Calculated properties

freestanding HfO2 membrane with (111) faces and 4 cation layers, derived from the polar oIII polymorph (Pca2_1), polar along c, both faces bare / r2SCAN+rVV10 (remark: not checked against measurements) / mean cation–anion bond length in cation layer 1 (numbered from the positively polarized face) 2.104 Å / mean cation–anion bond length in cation layer 2 (numbered from the positively polarized face) 2.121 Å / mean cation–anion bond length in cation layer 3 (numbered from the positively polarized face) 2.125 Å / mean cation–anion bond length in cation layer 4 (numbered from the positively polarized face) 2.106 Å